First-principles data

CaPdSeO6 (space group P312) by PBEsol+DMFT -> largest lasting magnetic moment of any d shell in the paramagnetic regime 0.044 μB, max. d-shell μ_inst 1.103 μB
ordered LaNiAs0.5P0.5 (space group P-6m2, #187), neutral nickel vacancy defect (next to 3 P), 24-atom cell by PBEsol+DMFT -> largest lasting magnetic moment of any d shell in the paramagnetic regime 0.044 μB, max. d-shell μ_inst 0.999 μB
CrGe2F6 (space group P-1, #2) by PBEsol+DMFT -> largest lasting magnetic moment of any d shell in the paramagnetic regime 3.933 μB, max. d-shell μ_inst 3.957 μB
β-zinc molybdate, hydrogen substituting for oxygen (2-fold site), 1 in 16 by PBEsol+DMFT -> largest lasting magnetic moment of any d shell in the paramagnetic regime 0.888 μB, max. d-shell μ_inst 1.682 μB
Pt2Co (space group Cmcm, #63) by PBEsol+DMFT -> largest lasting magnetic moment of any d shell in the paramagnetic regime 1.439 μB, max. d-shell μ_inst 1.851 μB, quasiparticle mass enhancement factor m*/mb 2.776
full-Heusler AlFeCo2, lithium substituting for cobalt, 6.25% Li by PBEsol+DMFT -> largest lasting magnetic moment of any d shell in the paramagnetic regime 2.530 μB, max. d-shell μ_inst 2.749 μB
VNbMo2Se8 (space group Pmm2, #25) by PBEsol+DMFT -> largest lasting magnetic moment of any d shell in the paramagnetic regime 0.416 μB, max. d-shell μ_inst 1.859 μB, quasiparticle mass enhancement factor m*/mb 1.241
Al17NbPt12 (space group P-31m, #162) by PBEsol+DMFT -> largest lasting magnetic moment of any d shell in the paramagnetic regime 0.196 μB, max. d-shell μ_inst 1.686 μB